DFT-r2SCAN gives Hf2GaZn3 (R-3m, No. 166) a mean density of states in a window of roughly ±0.2 eV centred on EF of 0.716 states/eV per atom, an intraband plasma frequency ωp (isotropic average) of 4.241 eV, a bare in-plane plasma frequency ωp,ab of 4.231 eV, a Drude plasma energy ħω_p along the c axis of 4.260 eV, a mean ρ0 × λ over crystal directions of 12.28 10⁻¹⁶ Ω m² and a basal-plane resistivity scaling figure of merit (ρ0λ) of 12.38 10⁻¹⁶ Ω m².
DFT (LDA) gives CaLaRu2Sn2 (P4mm, No. 99) (ε_biax = +4.5% in the (001) plane) a mean density of states in a window of roughly ±0.2 eV centred on EF of 0.633 states/eV per atom, a strain energy of 53.21 meV atom⁻¹ and an average in-plane stress (σxx + σyy)/2 (tensile > 0) of 7.817 GPa.